DFT results

A (11-20) slab of ordered Mg0.5Zn0.5O (space group R-3m) (film 7.5 angstroms in thickness) was studied in DFT (PBEsol), where its surface formation energy equals 1.92 J/m2. Within vdW-DF-C09, the (111) surface of Pt3Cd (space group Pm-3m) (9.2 Å film) (remark: doubtful: it includes the strain energy of another functional's geometry) is found to have a surface formation energy of 1.89 J/m2. A (110) slab of titanium tantalum niobium carbide (TiTaNbC3) (space group I4mm) (film 4.4 angstroms in thickness) was studied in DFT (PBE), where its surface formation energy equals 1.72 J/m2. Within PET-OMat-S (machine-learned potential), a (10-10) slab of omega-titanium (film 12.9 angstroms in thickness) is found to have a surface formation energy of 1.96 J/m2. When Ti (phase not stated) is measured, the mean surface energy is 1.7 J/m² (high temperature, printed temperature unit doubtful). Within MACE-MPA-0 (machine-learned potential), a (100) slab of tetragonal yttrium oxychloride (film 9.8 angstroms in thickness) is found to have a surface formation energy of 0.71 J/m2. Within DFT (PBEsol), a (100) slab of platinum nickel silicide (PtNiSi2) (space group Pmn2_1) (film 5.2 angstroms in thickness) (remark: doubtful: it includes the strain energy of another functional's geometry) is found to have a surface formation energy of 1.87 J/m2. Within PBE+SOC, the (001) surface of SnC (space group Fm-3m) (7.1 Å film) (remark: doubtful: it includes the strain energy of another functional's geometry) is found to have a surface formation energy of 0.67 J/m2. Within DFT (PBEsol), a (110) slab of tantalum nickel silicide (TaNiSi) (space group F-43m) (film 7.9 angstroms in thickness) is found to have a surface formation energy of 2.08 J/m2. Within DFT (PBEsol), a (110) slab of TiZrCN (space group P4/mmm) (film 6.7 angstroms in thickness) is found to have a surface formation energy of 1.40 J/m2. Within DFT (PBE), a (11-20) slab of ordered Mg0.5Hg0.25Zn0.25Te (space group R3m) (film 4.6 angstroms in thickness) is found to have a surface formation energy of 0.18 J/m2. A (010) slab of ordered In0.5Al0.25Ga0.25P (space group Cm) (film 6.1 angstroms in thickness) was studied in DFT (r2SCAN), where its surface formation energy equals 0.87 J/m2. A (10-10) slab of magnesium zinc oxide (MgZn5O6) (space group P31m) (film 4.9 angstroms in thickness) was studied in MACE-MPA-0+D3(BJ) (machine-learned potential), where its surface formation energy equals 1.27 J/m2.